Computed values

| compound | system | theory | half of the polarisation reversal 2P_s along the c-axis [μC cm⁻²] | mean anion travel with respect to the cation sublattice [angstrom] | effective charge per anion over the polarization reversal path [e] |
|---|---|---|---|---|---|
| wurtzite Al0.67Sc0.33N alloyed with Y at 16.7% of the cation sites | Al24Sc16Y8N48 SQS (one configuration), (0001) film strained biaxially by +1%, homogeneous +P to -P or reverse switching through the layered hexagonal structure | r2SCAN+rVV10 | 81.4 | 0.823 | -3.12 |